First-principles data

[PET-OMat-S (machine-learned potential)] Ta3TiC4 (Pm-3m), Zr substituting for Ti, 1 in 4: substitution energy = 0.11 eV
[revPBE] SnGe2SeTe2 (Cm), P substituting for Te (site 1 of 2), 1 in 8 (remark: doubtful: it includes the strain energy of another functional's geometry): substitution energy = 0.89 eV
[r2SCAN] W3Mo5N8 (Cm), V substituting for W (site 1 of 3), 1 in 6 (remark: doubtful: it includes the strain energy of another functional's geometry): substitution energy = -1.89 eV
[SevenNet-0 (machine-learned potential)] SnPtSSe3 (P3m1, #156), substitutional bromine on the sulfur site (Br_S), 1-in-4 replacement (remark: doubtful: it includes the strain energy of another functional's geometry): substitution energy = -0.56 eV
[rev-vdW-DF2] HfTaSe3Te (Pm, #6), substitutional sulfur on the selenium site (S_Se) (site 4 of 6), 1-in-12 replacement (remark: doubtful: it includes the strain energy of another functional's geometry): substitution energy = -0.62 eV
[vdW-DF-cx] SnSi3Ge4 (P-43m, #215), substitutional aluminum on the tin site (Al_Sn), 1-in-4 replacement (remark: doubtful: it includes the strain energy of another functional's geometry): substitution energy = -0.06 eV
[PBE] GaAlN2 (P3m1), Pb substituting for Al (site 2 of 2), 1 in 8 (remark: doubtful: it includes the strain energy of another functional's geometry): substitution energy = 6.05 eV
[MACE-MPA-0 (machine-learned potential)] titanium chromium nitride Ti3CrN4 (P4/mmm, #123), substitutional carbon on the nitrogen site (C_N) (next to 1 Cr and 5 Ti), 1-in-16 replacement: substitution energy = 1.37 eV
[PET-OMat-S (machine-learned potential)] intermetallic NiAl (P4/mmm, #123), substitutional cobalt on the nickel site (Co_Ni), -1% biaxial strain in the (001) plane, 1/16 doping: substitution energy = 0.21 eV
[r2SCAN+rVV10] SnSSe (P2/m, #10), substitutional iodine on the selenium site (I_Se), 1-in-8 replacement (remark: doubtful: it includes the strain energy of another functional's geometry): substitution energy = 0.21 eV
[PET-OMAD-S (machine-learned potential)] aluminum gallium antimonide AlGa3Sb4 (P-43m, #215), substitutional zinc on the aluminum site (Zn_Al), 1-in-4 replacement: substitution energy = 0.37 eV
[PBEsol] tin silicide SnSi7 (Amm2, #38), substitutional aluminum on the tin site (Al_Sn), 1-in-4 replacement: substitution energy = 0.23 eV
[vdW-DF-cx] InGa3TeSe3 (P3m1), Sb substituting for Se (site 2 of 3), 1 in 12 (remark: doubtful: it includes the strain energy of another functional's geometry): substitution energy = 2.07 eV
[PBEsol] copper sulfide CuS (P42/mmc, #131), substitutional silver on the copper site (Ag_Cu), 1-in-16 replacement: substitution energy = 0.33 eV
[r2SCAN+rVV10] intermetallic RuCuAl4 (I422, #97), substitutional silicon on the aluminum site (Si_Al), 1-in-16 replacement (remark: doubtful: it includes the strain energy of another functional's geometry): substitution energy = 0.35 eV
[LAK] Pt4TeS3Se4 (P3m1, #156), substitutional bromine on the selenium site (Br_Se) (site 2 of 2), 1-in-12 replacement (remark: doubtful: it includes the strain energy of another functional's geometry): substitution energy = -0.07 eV